compound	symmetry	method	remark	highest-frequency Γ mode without LO–TO splitting [1/cm]
monoclinic Cd2 Mg1 Se1 Te2	Cm	PET-MAD-S 1.6 (machine-learned potential)	without LO-TO splitting	275